formula & system & theory & remark & result \\
\hline
N in place of one Ta atom 3.3 Å below the N-terminated ε-TaN(10-11) surface & N displaced from the lattice site after relaxation & BEEF-vdW on rescaled rev-vdW-DF2 geometries & the same calculation in rev-vdW-DF2 missed its lab check on pure metals & substitutional incorporation energy (N source: gaseous NH$_{3}$ minus 3/2 H$_{2}$, Ta sink: crystalline Ta) 5.70 eV \\
single silicon atom substituted into the iridium lattice 3.8 Å beneath the (100) face & - & rev-vdW-DF2 & this method missed its lab check on pure metals; the real surface reconstructs, unlike this one & formation energy of substitutional Si on the Ir site (referenced to the elemental solids) -0.13 eV \\
one Mo atom in Ru(10$\bar{1}$0) (substitutional site, top surface layer) & - & BEEF-vdW on rescaled rev-vdW-DF2 geometries & the same calculation in rev-vdW-DF2 missed its lab check on pure metals & formation energy of substitutional Mo on the Ru site (referenced to the elemental solids) -0.24 eV; solute segregation energy (zero at the corresponding site 4.6 Å deep, negative where this site is more stable) 0.02 eV \\
Mo at an Ta site in a-TaB$_{2}$ & sample mean, one value per site & r2SCAN meta-GGA & not checked against measurements; a learned potential made the glass & substitution energy relative to bulk Mo and bulk Ta 0.76 eV \\
Ag_Ir in IrAl(110) (Al/Ir-terminated, site depth 4.4 Å) & - & RPBE on rescaled rev-vdW-DF2 geometries & the same calculation in rev-vdW-DF2 missed its lab check on pure metals & formation energy of substitutional Ag on the Ir site (referenced to the elemental solids) 2.23 eV \\
I_Al defect 4.9 Å beneath the Al/Sc-terminated (111) surface of Al$_{3}$Sc & - & r2SCAN+rVV10 on rescaled rev-vdW-DF2 geometries & the same calculation in rev-vdW-DF2 missed its lab check on pure metals & I-for-Al substitutional energy with μ(I) = E(HI, gas) − ½E(H$_{2}$, gas) and μ(Al) = E(solid Al) per atom 2.30 eV \\
As in place of one Mo atom 2.3 Å below the Mo/Si-terminated tetragonal MoSi2(110) surface & As relaxes off the site & BEEF-vdW on rescaled rev-vdW-DF2 geometries & the same calculation in rev-vdW-DF2 missed its lab check on pure metals; metastable, as a structure with a displaced host atom lies lower & substitutional incorporation energy (As source: gaseous AsH$_{3}$ minus 3/2 H$_{2}$, Mo sink: crystalline Mo) 3.55 eV; solute segregation energy (zero at the corresponding site 4.6 Å deep, negative where this site is more stable) -0.99 eV \\
Si-terminated IrSi(011) with one Ir atom 0.6 Å below the surface replaced by Al & lattice parameters b < a < c, Al moves off the lattice site on relaxation & BEEF-vdW on rescaled rev-vdW-DF2 geometries & the same calculation in rev-vdW-DF2 missed its lab check on pure metals & formation energy of substitutional Al on the Ir site (referenced to the elemental solids) 0.66 eV \\
substitutional B (Ru site, 4.2 Å deep) in Ru/Si-terminated RuSi(110) (CsCl prototype) & B displaced from the lattice site after relaxation & r2SCAN+rVV10 on rescaled rev-vdW-DF2 geometries & the same calculation in rev-vdW-DF2 missed its lab check on pure metals & substitutional incorporation energy (B source: gaseous BH$_{3}$ minus 3/2 H$_{2}$, Ru sink: crystalline Ru) 3.26 eV \\
stepped Mo(321) with one Mo atom at a depth of 2.3 Å replaced by Ru & - & BEEF-vdW on rescaled rev-vdW-DF2 geometries & the same calculation in rev-vdW-DF2 missed its lab check on pure metals & formation energy of substitutional Ru on the Mo site (referenced to the elemental solids) 0.76 eV; solute segregation energy (zero at the corresponding site 4.0 Å deep, negative where this site is more stable) 0.26 eV \\
Ru at an Ta site in a-Ta$_{36}$Si$_{14}$N$_{50}$ & sample mean, one value per site & RPBE on r2SCAN geometries & not checked against measurements; a learned potential made the glass; only 1 site gave a value & substitution energy relative to bulk Ru and bulk Ta 0.87 eV \\
Ta in place of one Co atom 4.3 Å below the Co/Si-terminated CoSi(100) surface & - & rev-vdW-DF2 & this method missed its lab check on pure metals; the clean slab may be magnetic & Ta-for-Co substitutional energy E$_{subst}$ (reference states: pure solid Ta, pure ferromagnetic solid Co) 2.62 eV \\
single nitrogen atom substituted into the tungsten lattice 4.6 Å beneath the (100) face & N displaced from the lattice site after relaxation & RPBE on rescaled rev-vdW-DF2 geometries & the same calculation in rev-vdW-DF2 missed its lab check on pure metals & substitutional incorporation energy (N source: gaseous NH$_{3}$ minus 3/2 H$_{2}$, W sink: crystalline W) 3.29 eV \\
Mg in place of one Si atom in the top plane of the Si-terminated PtSi(011) surface & axes b < a < c & r2SCAN+rVV10 on rescaled rev-vdW-DF2 geometries & the same calculation in rev-vdW-DF2 missed its lab check on pure metals & formation energy of substitutional Mg on the Si site (referenced to the elemental solids) -0.92 eV; solute segregation energy (zero at the corresponding site 5.1 Å deep, negative where this site is more stable) -0.38 eV \\
Si-terminated ZrSi$_{2}$(021) surface with one Si atom at 5.6 Å depth replaced by Br & axes c < a < b & RPBE on rescaled rev-vdW-DF2 geometries & the same calculation in rev-vdW-DF2 missed its lab check on pure metals & Br-for-Si substitutional energy with μ(Br) = E(HBr, gas) − ½E(H$_{2}$, gas) and μ(Si) = E(solid Si) per atom 2.94 eV \\
stepped Rh(211) with one Rh atom at a depth of 2.2 Å replaced by Ta & - & RPBE on rescaled rev-vdW-DF2 geometries & the same calculation in rev-vdW-DF2 missed its lab check on pure metals & formation energy of substitutional Ta on the Rh site (referenced to the elemental solids) -2.36 eV; solute segregation energy (zero at the corresponding site 4.5 Å deep, negative where this site is more stable) -0.49 eV \\